Simulation summary

| compound | space group | case | method | result |
|---|---|---|---|---|
| CuAu-I Ga0.5Al0.5As | - | I substitutional on As, an ordered alloy | r²SCAN | distance from the I atom to its nearest neighbour, Al (charge 0) 2.73 Å; displacement of the I atom from the lattice site (charge 0) 0.09 Å |
| ordered In0.5Al0.5P | P-4m2 | I substitutional on P | r²SCAN | distance from the I atom to its nearest neighbour, Al (charge +2) 2.80 Å; displacement of the I atom from the lattice site (charge +2) 0.02 Å; distance from the I atom to its nearest neighbour, Al (charge 0) 2.78 Å; displacement of the I atom from the lattice site (charge 0) 0.20 Å |